* HfZrCoNi (space group Amm2), +2% biaxial strain in the (001) plane, other dimensions held: HSE calculated band gap 0.00 eV
* MgCdSSe (space group Pmc2₁, #26): SCAN+rVV10 calculated band gap 2.32 eV
* CdHgS2 (space group Pmn21), on the lattice of CdHgSe2: HSE calculated band gap 0.93 eV
* In₄GaAs₃Sb₂ (space group R3m, #160): HSE calculated band gap 0.00 eV